Simulation summary

With MS-PBEl, we obtain for TaCu3 in Fm-3m (remark: doubtful: it includes the strain energy of another functional's geometry) a formation energy of 0.10 eV per atom.
With DFT-PBEsol, we obtain for CrFeH in Pmma (+0.75% biaxial strain in the (100) plane) a density of states within about 0.2 eV of the Fermi level of 0.775 states/eV per atom, an energy relative to the unstrained cell of 1.570 meV/atom and a mean in-plane stress, positive in tension of 4.393 GPa.
With DFT (LDA), we obtain for NaO$_2$Cl in Cmcm a hole mass (harmonic mean over directions) of 1.433 m_e.
Calculations on SrO2 in Pa-3 with DFT-PBEsol yield a hole mass (harmonic mean over directions) of 1.548 m_e.
With DFT-PBEsol, we obtain for wurtzite-stannite CdCu$_2$GeS$_4$ in Pmn2$_1$ (ε_[001] = -1.6%, uniaxial) a mean electron effective mass of 0.10 electron masses.
With DFT-PBEsol, we obtain for SiSn in I-4 a bulk modulus of 63 GPa.
Calculations on CaBaNH in P6$_3$mc (ε_[0001] = +1.2%, uniaxial) with DFT-r2SCAN yield a mean electron effective mass of 2.84 electron masses.
With DFT-r2SCAN, we obtain for VAuO$_3$ in R$\bar{3}$ a volume of 12.1 Å³ per atom.
With DFT-r2SCAN, we obtain for ZnSiO$_3$ in Cmcm a density of 5.607 g/cm³, a mean distance to the nearest neighbour of 1.852 Å, a lattice constant a of 2.681 Å, a lattice constant b of 9.265 Å, a lattice constant c of 6.745 Å and a mean distance from the Zn site to its 8 nearest neighbours of 2.231 Å. In experiments on ZnSiO3 (ilmenite, R-3), the density is 5.253 g/cm³ (X-ray density, powder X-ray diffraction).
With TASK, we obtain for Al$_2$Ga$_2$SbAs$_3$ in P3m1 a calculated band gap of 0.88 eV.
With BLYP, we obtain for BaRu2GeP in I4mm (remark: doubtful: it includes the strain energy of another functional's geometry) a formation energy of -0.66 eV per atom.
With GAM, we obtain for Re$_2$Nb$_2$Se$_5$Te$_3$ in P3m1 (remark: doubtful) a largest spin moment on one atom of 0.546 μB.